With r²SCAN, we obtain for a Se_N center in GaZnNO in Pca2₁, orthorhombic (1 in 8) (remark: doubtful) a substitution energy of 2.24 eV.
With HSE06, we obtain for a neutral Pd vacancy (4-fold site) in Pd6Ge2S in P31m (27-atom cell) a density of states within about 0.4 eV of the Fermi level of 0.313 states/eV per atom.
With MACE-MPA-0 (machine-learned potential), we obtain for Ga₂BaSi₂ in Cmcm, orthorhombic a bulk modulus of 54 GPa.
Calculations on PbSn₂NbTi₂Zr₃ in Amm2, orthorhombic with OFR2 (remark: doubtful: it includes the strain energy of another functional's geometry) yield an energy of mixing from Zr3Ti3Sn2Pb and Zr3Nb3Sn2Pb in the P-62m structure of -19.18 meV/atom.
With revTPSS, we obtain for YMoN3 in P21/m (remark: doubtful: it includes the strain energy of another functional's geometry) a formation energy of -0.86 eV/atom.
With r²SCAN, we obtain for a neutral As-on-Pd antisite (next to 3 As, 8 Pd and 1 Pt) in PtPd8As2 in P-1 (33-atom cell) a mean outward shift of the defect site's first shell of neighbours of 0.020 Å and a largest shift of a host atom of 0.271 Å.
Calculations on TaZrHfS₆ in P312, trigonal with LDA yield a density of states within about 0.4 eV of the Fermi level of 0.401 states/eV per atom.
Calculations on a neutral Se vacancy (site 3 of 3) in a sheet of In3GaSe3S (32-atom cell) with TM (remark: doubtful) yield an ionization energy of 5.60 eV.
Calculations on the CuIr₂Mg₃(100) surface in Cmmm, orthorhombic (8.6 Å film) with LDA yield a density of states within about 0.2 eV of the Fermi level of 0.426 states/eV per atom.
Calculations on a Cd_In center in In₂GeSiO₇ in Cm, monoclinic (1 in 6) with r2SCAN+rVV10 (remark: doubtful: it includes the strain energy of another functional's geometry) yield a substitution energy of 3.44 eV.
With PBEsol, we obtain for SnInZr₂ in P4/mmm, tetragonal a density of states within about 0.4 eV of the Fermi level of 0.561 states/eV per atom.
With r2SCAN+rVV10, we obtain for Pt₅Rh₄ in I4/mmm, tetragonal a density of states within about 0.4 eV of the Fermi level of 1.564 states/eV per atom.
Calculations on ordered H₃In₀.₅Ga₀.₅NF₃ in Cm, monoclinic with r²SCAN yield an energy of mixing from H3GaNF3 and H3InNF3 in the Aem2 structure of -1.454 meV/atom.
Calculations on Zn₃Cu₂PtHf₃ in P6̄2m, hexagonal with PBEsol yield a computed band gap of 0.00 eV.
Calculations on a Bᵢ× center in Y₈GeAs₄S₃ in R3̄m, rhombohedral (32-atom cell) with r2SCAN+SOC yield a density of states within about 0.4 eV of the Fermi level of 0.232 states/eV per atom.
With PBEsol, we obtain for an Au_Ag center in Al₂AgSc₂ in P4/mbm, tetragonal (1 in 6) a substitution energy of -1.05 eV.
With r²SCAN, we obtain for the (110) surface of Ir3Ni in Pmmm (4.4 Å film) a density of states within about 0.2 eV of the Fermi level of 1.477 states/eV per atom.
Calculations on a Ti_Si× center in CoTiSi in P4/nmm, tetragonal (24-atom cell) with LDA yield a density of states within about 0.4 eV of the Fermi level of 0.796 states/eV per atom.
With PET-OMat-S (machine-learned potential), we obtain for AuCu₃Ag₁₀ in Pm, monoclinic a bulk modulus of 96 GPa.
With PBEsol, we obtain for V6CrMo4In in Imm2 a longitudinal speed of sound in a polycrystal of 6.114 km/s, a transverse speed of sound in a polycrystal of 2.927 km/s and an elastic Debye temperature of 405.9 K.
Calculations on a Sb_Te center (next to 1 Cd and 3 Zn) in ordered Mg₀.₂₅Cd₀.₅Zn₀.₂₅Te in R3m, rhombohedral (1 in 16) with HSE06 (remark: doubtful: the k-mesh, or the interpolation on it, may be too coarse) yield a computed widest gap near the Fermi level of 1.663 eV.
Calculations on the Ga₄NP₂Sb(112̄0) surface in P3m1, trigonal (5.7 Å film) with PBEsol yield a surface energy of 0.43 J/m2.
Calculations on a Cuᵢ× center in Tl₂LaP₂S₇ in C2/m, monoclinic (24-atom cell, from the pure elements) with HSE06 (remark: doubtful: it includes the strain energy of another functional's geometry) yield a formation energy of 1.56 eV.
Calculations on RuNi₇Si₁₂ in C222, orthorhombic with r²SCAN yield a volume of 12.7 Å³/atom.